DFT results

| formula | case | method | newly formed Si-Ge bond length in the product (shorter of two) [Å] | larger of the two new silicon–germanium bond lengths in the product structure [Å] |
|---|---|---|---|---|
| otherwise Cl-covered Ge(001)-2×1 | reaction Si2H6(g) → SiH3* + SiH3* (dissociative adsorption) at the two atoms of one dimer (bare Ge and bare Ge), 2.56 nm² cell | r2SCAN+rVV10 | 2.39 | 2.39 |